DFT results

Formula  Symmetry  Case  Method  Remark  Result  expt.
tetragonal CdCuAgSiSe4  I-4  +3.6% uniaxial strain parallel to [110]  DD-r2SCANH  -  theoretical smallest direct gap 1.269 eV  -
tetragonal PtPd2V  P4/mmm  -  SCAN  -  magnetization M 0.34 μB per atom  -
tetragonal Ti2Se  P4/nmm  -  HSE12s+SOC  -  theoretical electronic band gap 0.00 eV  -
monoclinic ZrLaBa2O6  C2/m  -2.4% uniaxial strain parallel to [010]  GGA-PBEsol  -  mean density of states in a window of roughly ±0.2 eV centred on EF 0.941 states/eV per atom; ΔE vs. the undeformed cell 3.748 meV per atom; uniaxial stress (tension positive) -3.128 GPa  -
trigonal ZrCaTeO6  P312  -  GGA-PBEsol  -  minimum optical phonon frequency ω_min at the Γ point (imaginary modes negative) 77.57 cm^-1; average electronic part of the relative permittivity 3.888; average lattice thermal conductivity at 300 K 4.904 W/(m K); lattice thermal conductivity κ⊥ (normal to c) at 300 K 5.785 W/(m K); lattice thermal conductivity κL along c at 300 K 3.143 W/(m K); directionally averaged lattice thermal conductivity at 300 K without isotope scattering 4.955 W/(m K)  -
La3SnO  Pm-3m  +1.6% biaxial strain in the (001) plane, other dimensions held  r²SCAN  -  mean density of states in a window of roughly ±0.2 eV centred on EF 0.987 states/eV per atom; ΔE vs. the undeformed cell 7.178 meV per atom; direction-averaged in-plane stress σip (positive for tension) 2.590 GPa  -
trigonal Be2HgMgTe4  P3m1  -  rSCAN  doubtful: it includes the strain energy of another functional's geometry  formation energy -0.45 eV atom⁻¹  -
tetragonal Sc2Ca2O5  P4/mmm  -  HSE06  -  formation energy -3.23 eV atom⁻¹  -
tetragonal InNb2  I4/mmm  -  PBEsol+SOC  without LO-TO splitting  ω_max(Γ) 199 cm^-1  -
orthorhombic Al3RhIr2  Cmmm  -  SCAN+rVV10  doubtful: the average over energy may be far from the value at the Fermi level itself, and can even change the other way  mean density of states in a window of roughly ±0.2 eV centred on EF 0.267 states/eV per atom  -
monoclinic Ge4Si3C  Pm  -  GGA-PBEsol  -  atomic volume 18.5 Å^3/atom  -
rhombohedral In2AgBa  R3m  -  r²SCAN  -  basal-plane resistivity scaling figure of merit (ρ0λ) 18.09 10⁻¹⁶ Ω m²; ρλ product along [001] 27.15 10⁻¹⁶ Ω m²  -
corundum-type indium oxide  -  biaxial ε∥ = -0.75%, (11-20) plane  DD-RSH-CAM+SOC  -  theoretical electronic band gap 3.84 eV  unstrained In2O3 (corundum (α), R-3c): optical gap 3.7 eV
monoclinic YAcNa2Te4  P2/m  -  PET-OMat-S (machine-learned potential)  -  ΘD (elastic) 171.1 K  -
tetragonal PdPt6Ti  P4/mmm  at a pressure of 15 GPa  GGA-PBEsol  without LO-TO splitting  ω_max(Γ) 231 cm^-1  -
Mg3CdO4  P-6m2  -  SevenNet-0 (machine-learned potential)  -  formation energy -2.20 eV atom⁻¹  -
trigonal K2CsI3  P-3m1  -  PBEsol0  -  theoretical smallest direct gap 5.500 eV  -
CaSn2Se3  Immm  +2.25% shear strain between [001] and [010]  LDA  -  minimum optical phonon frequency ω_min at the Γ point (imaginary modes negative) 53.47 cm^-1  -
tetragonal AlPt2Ti3  P4/mmm  -  HSE06  -  theoretical electronic band gap 0.00 eV  -
tetragonal Ni2TiB2  I4/mmm  -  r²SCAN  -  mean density of states in a window of roughly ±0.2 eV centred on EF 0.545 states/eV per atom; direction-averaged ωp 4.975 eV; intraband plasma energy for polarisation parallel to the basal plane 4.020 eV; intraband plasma energy for polarisation parallel to the c axis 6.476 eV; ρ × λ (directional average) 8.939 10⁻¹⁶ Ω m²; basal-plane resistivity scaling figure of merit (ρ0λ) 11.78 10⁻¹⁶ Ω m²  -
orthorhombic GaNi2La2  Immm  -  GGA-PBEsol  -  ΘD (elastic) 228.4 K  -
orthorhombic strontium orthostannate  Cmce  biaxial ε∥ = -2%, (100) plane  MACE-MPA-0+D3(BJ) (machine-learned potential)  without LO-TO splitting  ω_max(Γ) 758 cm^-1  -
alpha-GeSe  Pnma  -0.5% biaxial strain in the (001) plane  rVV10  -  ΔE vs. the undeformed cell 0.146 meV per atom; direction-averaged in-plane stress σip (positive for tension) -0.188 GPa  -
monoclinic Zn7Se2S4Te  Cm  -  PET-OMAD-S (machine-learned potential)  -  modulus of rigidity (Hill average) 30.57 GPa; Young's modulus (Voigt–Reuss–Hill average) 79.56 GPa; highest Γ-point phonon frequency of the simulation cell 322.7 cm^-1; mixing enthalpy with respect to Imm2 Zn7Se6Te and Imm2 Zn7S6Te 4.446 meV per atom; Poisson's ratio from the Hill-averaged bulk and shear moduli 0.301; longitudinal wave speed cL in a polycrystal 4.696 km s⁻¹  -
orthorhombic GeSiO4  Cmmm  -  GGA-PBEsol  -  modulus of rigidity (Hill average) 167.0 GPa; Young's modulus (Voigt–Reuss–Hill average) 413.4 GPa; Poisson's ratio from the Hill-averaged bulk and shear moduli 0.237; longitudinal wave speed cL in a polycrystal 9.580 km s⁻¹; S-wave velocity of the polycrystalline material 5.621 km s⁻¹  -
hexagonal SnBaTeO6  P-6c2  -  r²SCAN  -  low-frequency dielectric constant 8.7  -
BaAg2GaGe  I4mm  -  r2SCAN+SOC  -  mean density of states in a window of roughly ±0.2 eV centred on EF 0.380 states/eV per atom  -
trigonal Ta2K3SbO9  P-3m1  -  r2SCAN+D3(BJ)-ATM  -  electron effective mass 0.90 m_e  -
monoclinic SnCdCu2S2Se2  C2  -  r²SCAN  -  average distance from Cu to its 4 nearest neighbors 2.369 Å  -
ZrRuN  P4/nmm  -  optB88-vdW  -  atomic volume 13.1 Å^3/atom  -
W2MoGeC4  P3m1  -  r2SCAN-L  -  formation energy 0.48 eV atom⁻¹  -
tetragonal Co2Cu2Ti  I4/mmm  -  r2SCAN+rVV10  -  magnetization M 0.72 μB per atom  -